First-principles data

formula, symmetry, case, functional, result
δ-BiB3O6, -, free holes, HSE06 + SOC, Seebeck coefficient at 900 K and a carrier concentration of 1e+18 cm⁻³ 807 μV/K; Seebeck coefficient at 900 K and a carrier concentration of 1e+19 cm⁻³ 609 μV/K; Seebeck coefficient at 900 K and a carrier concentration of 1e+20 cm⁻³ 411 μV/K; Seebeck coefficient at 900 K and a carrier concentration of 1e+21 cm⁻³ 215 μV/K
Cu2SiSe3, Cmc21, at 600 K, r2SCAN, frequency at which the normalised accumulated lattice thermal conductivity for 100 nm crystallites reaches 50% 37 cm-1; frequency at which the normalised accumulated lattice thermal conductivity for 100 nm crystallites reaches 90% 88 cm-1
Na2TeO3, "P2_1/c, no. 14", free holes, r²SCAN + SOC, Seebeck coefficient at 900 K and a carrier concentration of 1e+18 cm⁻³ 703 μV/K; Seebeck coefficient at 900 K and a carrier concentration of 1e+19 cm⁻³ 505 μV/K; Seebeck coefficient at 900 K and a carrier concentration of 1e+20 cm⁻³ 308 μV/K; Seebeck coefficient at 900 K and a carrier concentration of 1e+21 cm⁻³ 129 μV/K
ordered In0.125Ga0.875Sb, "F-43m, no. 216", -, r²SCAN+rVV10, average phonon frequency ⟨ω⟩ 143 cm-1; Θ_D from the first moment of the phonon DOS 274 K; largest phonon DOS gap 8 cm-1; ZPE 26.6 meV/atom; c_v at 298 K 0.241 kJ/(kg K)